Compound; Symmetry; Method; Result
RbMgInAs2; C2/m; r2SCAN+rVV10; "Mg quadrupolar coupling magnitude 4.18 MHz; position of the highest-frequency peak in the magnesium NQR spectrum 1.20 MHz; electric field gradient (EFG) V_zz at indium nuclei 10.7 ×10²¹ V/m²; EFG asymmetry (In) 0.50; In quadrupolar coupling magnitude 201 MHz; position of the highest-frequency peak in the indium NQR spectrum 32.8 MHz"
AlNi9Hf2; P4/mmm, #123; r²SCAN; "Al quadrupolar coupling magnitude 0.619 MHz; position of the highest-frequency peak in the aluminum NQR spectrum 0.186 MHz"
AuRuS2O8; P-1, #2; r²SCAN; "S quadrupolar coupling magnitude 1.64 MHz; position of the highest-frequency peak in the sulfur NQR spectrum 0.850 MHz"
SnPdSrSb; Cmcm, #63; r2SCAN+rVV10; "Sb quadrupolar coupling magnitude 357 MHz; position of the highest-frequency peak in the antimony NQR spectrum 96.9 MHz"